DFT results

1. cyclo[CH2CH2CH2CH2CH](ads) → cyclo[CH2CH2CH2CHCH](ads) + H(ads) on the Ni-terminated (100) surface of δ-Ni2Si, indexed with b < a < c: rev-vdW-DF2 (remark: not checked against measurements) reaction energy at infinite separation of the adsorbed species -0.32 eV
2. elementary step SiF4* + * → SiF3* + F* on Mo(321): rev-vdW-DF2 (remark: not checked against measurements) reaction energy at infinite separation of the adsorbed species -1.81 eV
3. amorphous SiO2 with 4.1 OH/nm², reaction O-H* + SiH3(NiPr2) → O-SiH2(NiPr2)* + H2 (SiH3(NiPr2) = (diisopropylamino)silane), 1.45 nm² cell: ωB97M-V//r2SCAN+rVV10 (remark: not checked against measurements; one patch of a glass that a learned potential made; the gaseous product is hardly bound there; the slab has a lower form) ΔE_rxn (separated reactants → adsorbed products) -1.45 eV
4. H-precovered GaN(0001), reaction site excepted, reaction In(CH3)3(g) + NH2* → NH(In(CH3)2)* + CH4(g) (exchange with a surface group; the two bonds swap partners) at a surface Ga atom, H on three top atoms in four, a neighbouring Ga bears H, 1.05 nm² cell: HSE06-D3(BJ)//r2SCAN+rVV10 (remark: not checked against measurements; the surface rearranged as it relaxed) overall reaction energy, from separated reactants to separated products -0.98 eV, reaction energy to the adsorbed product state, referenced to the separated reactants, before desorption -1.31 eV, desorption energy of the volatile product 0.34 eV